PBEsol gives Cd3Hg2S5 (R3m) (-3% uniaxial strain along [0001], other dimensions held) a calculated smallest direct gap of 0.200 eV.
PBEsol gives CsRb2Cl3 (P-3m1) an εs of 5.6.
PBEsol predicts that Yb2ScInO (P4/mmm) has a cell volume per atom of 19.6 Å³/atom.
LDA predicts that CaMgSn (P63mc) has a density of states N(E) averaged over approximately EF ± 0.2 eV of 0.148 states/eV per atom.
HSE06 predicts that AgInTeSe (I212121) has a calculated bandgap energy of 0.97 eV.
HISS gives Sc3Te2S2 (C2/m) a calculated bandgap energy of 0.00 eV.
r²SCAN gives YCo2BSi (I4mm) a density of states N(E) averaged over approximately EF ± 0.2 eV of 0.408 states/eV per atom, a direction-averaged Drude plasma frequency of 4.681 eV, a basal-plane Drude plasma energy ħω_p of 3.804 eV, a ħω_p,c of 6.067 eV, a product of resistivity and electron mean free path, averaged over directions of 12.18 10⁻¹⁶ Ω m² and a ρλ perpendicular to the c-axis of 18.00 10⁻¹⁶ Ω m².
MACE-MPA-0 (machine-learned potential) predicts that Y2PdAg (Fm-3m) has a polycrystalline longitudinal sound velocity of 3.937 km s⁻¹, a transverse elastic wave velocity in the polycrystal of 2.013 km s⁻¹ and an elastic-constant Debye temperature TD of 235.9 K.
WC predicts that Sr3As2 (P-3m1) (remark: doubtful: it relaxed to a cell whose proportions differ from the given one's by over 8%) has a bulk modulus K of 26 GPa.
SevenNet-l3i5 (machine-learned potential) gives Ti2TaRh3 (P4/mmm) a G_VRH of 25.06 GPa, a VRH-averaged elastic modulus E of 71.32 GPa, an elastic modulus C11 of 199.1 GPa, an elastic modulus C12 of 121.7 GPa, an elastic modulus C13 of 135.7 GPa and an elastic modulus C33 of 207.8 GPa.
PBEsol predicts that Mg2CdZn3O6 (P3m1) has a hole effective mass mh* harmonically averaged over directions of 1.125 m_0, a G_VRH of 72.30 GPa, a VRH-averaged elastic modulus E of 189.7 GPa, an elastic modulus C11 of 274.0 GPa and an elastic modulus C12 of 118.1 GPa.
PBEsol gives Ti2SSe3 (Pm) (-3% uniaxial strain along [100]) a density of states N(E) averaged over approximately EF ± 0.2 eV of 0.297 states/eV per atom.
MS-B86bl gives Cd2HgMgTe4 (Pmm2) a heat of formation of -0.51 eV/atom.
rev-vdW-DF2 gives Hf2S (P63/mmc) (-0.75% biaxial strain in the (0001) plane) a cell volume per atom of 19.0 Å³/atom.
PET-OMAD-S (machine-learned potential) predicts that Cu2InGaSe4 (I-4) has a G_VRH of 23.03 GPa, a VRH-averaged elastic modulus E of 61.59 GPa, a maximum phonon frequency at Γ (simulation cell) of 226.3 cm-1, a mixing enthalpy with respect to I-42d CuGaSe2 and I-42d CuInSe2 of 3.379 meV per atom, a polycrystalline Poisson's ratio ν (Hill average) of 0.337 and a polycrystalline longitudinal sound velocity of 4.049 km s⁻¹.
EAM (force field) gives Co2Cu5Ni (P2/m) a transverse elastic wave velocity in the polycrystal of 2.619 km s⁻¹ and an elastic-constant Debye temperature TD of 385.4 K.